Computed values

Compound & Space group & System & Method & Shortest Sn–Sn bond length at peak stress among bonds present in the unstrained crystal [Å] & d$_{max}$(Sn–Sn) at peak stress over the neighbour pairs of the undeformed lattice [Å] \\
\hline
Sn & I4$_1$/amd & β-Sn structure, shear on the (010) plane in the [001] direction, all other stress components relaxed & r²SCAN & 3.04 & 3.19 \\